a (111)-oriented LaIn3 surface in Pm-3m was studied in r2SCAN meta-GGA (remark: on (111), next to In and La), where its energy barrier for H2 dissociation from the molecularly adsorbed state (r²SCAN) equals 0.55 eV, its energy barrier for dissociating gaseous H2 on the surface (r²SCAN) equals 0.374 eV, its H2 dissociated-state energy with the fragments next to each other (r2SCAN meta-GGA) equals 0.04 eV and its transition-state (TS) energy for H2 splitting at the r2SCAN level equals 0.37 eV.
The (100) surface of Dy2Pd2Ge3 in Cmcm was studied in r2SCAN meta-GGA (remark: on (100), next to Dy and Pd), where its energy barrier for H2 dissociation from the molecularly adsorbed state (r²SCAN) equals 0.14 eV, its transition-state (TS) energy for H2 splitting at the r2SCAN level equals -0.04 eV and its H2 dissociated-state energy with the fragments next to each other (r2SCAN meta-GGA) equals -0.25 eV.